SOGGA gives the zinc cadmium tin oxide ZnCdSn3O8 in Cm (remark: doubtful: it includes the strain energy of another functional's geometry) a formation energy of -1.55 eV per atom. DFT (PBEsol) gives YIn2GaO6 in P-6m2 a formation energy of -2.08 eV per atom. DFT (PBEsol) predicts that Na3TaSe2S2 in Fmm2 has a formation energy of -0.99 eV per atom. PET-OMat-S (machine-learned potential) gives Mg2ZnN2 in I4/mmm a formation energy of -0.52 eV per atom. DFT-LDA gives the magnesium copper silicide Mg2CuSi2 in P4/mbm (remark: doubtful: it includes the strain energy of another functional's geometry) a formation energy of -0.07 eV per atom. PET-OMAD-S (machine-learned potential) gives MgZnSn in P63/mmc a formation energy of -0.06 eV per atom. hybrid DFT (HSE06) gives the cadmium mercury magnesium sulfide Cd2HgMg2S5 in R3m a formation energy of -0.99 eV per atom. MACE-MPA-0 (machine-learned potential) gives NaCaCdInBr6 in R3 a formation energy of -1.44 eV per atom.